We ran PBEsol ΔSCF on r²SCAN+rVV10 geometries on an F atom (in F2Si; bonded to Si; one of 2 alike) of reacted SiF2 (inserted into a surface Si-O bond) on a-SiO2 functionalized with OH at 4.1 groups/nm² (θ = 0.69 nm⁻²) (remark: not checked against measurements; one small patch, and a learned potential made the glass; the surface is metastable, as it has a lower form; other products may be lower) and found that its F 1s BE shift (reference: F attached to Si in SiF2 vapor) is -0.94 eV.
When a F interstitial defect (F_i) in diamond cubic Si (charge -1, atom: F with 10 Si at 2.31 to 2.77 Å, part of the defect) is calculated with PBEsol ΔSCF on r²SCAN geometries (remark: such values missed their lab check, which had only other elements; one k-point can split like atoms by about 0.3 eV), the F 1s XPS chemical shift vs. interstitial F (q = +1) is -5.08 eV.
We ran HSE06 ΔSCF on r²SCAN+rVV10 geometries on an F atom (in C4F5; bonded to C; F-C 1.38 Å; one of 2 alike) of reacted hexafluorobutadiene (split into C4F5 (on Hf and O) and F (on Hf)) on clean (-111) face of HfO2 in the monoclinic phase (θ = 0.76 nm⁻²) (remark: not checked against measurements; other products may be lower) and found that its F 1s XPS chemical shift with respect to the F atom of gas-phase C4F6 that is bound to C and lies 1.31 Å from its non-hydrogen neighbour is -2.75 eV.
When an F atom (in F6Mo; bonded to Mo; one of 2 alike) of reacted MoF6 (turned into F6MoO (with O from the slab, on Al)) on amorphous Al2O3 with 7.2 F per nm² (coverage 0.90 per nm²) is calculated with PBEsol ΔSCF on r²SCAN+rVV10 geometries (remark: not checked against measurements; one small patch, and a learned potential made the glass; the surface is metastable, as it has a lower form; other products may be lower; less sure, as electrons probably drifted into a level that the hole pulls down), the F 1s BE shift (reference: F attached to Mo in MoF6 vapor) is -1.07 eV.
We ran PBEsol ΔSCF on r²SCAN+rVV10 geometries on an F atom (bonded to Ru of the surface; F-surface Ru 2.10 Å) of reacted ClF3 (split into ClF2 (on Ru) and F (on Ru)) on H-covered Ru(0001) (θ = 1 ML, fcc sites) (θ = 0.99 nm⁻²) (remark: not checked against measurements; other products may be lower) and found that its ΔEB(F 1s) vs. the mean for inequivalent Cl-bound F in ClF3(g) after adding the work function Φ of the adsorbate-free surface is -5.43 eV.